[r2SCAN] monoclinic HfO2, B_Hf, charge state +3, B relaxed off-center, resembling an interstitial–vacancy pair: B displacement from the ideal lattice site = 1.27 Å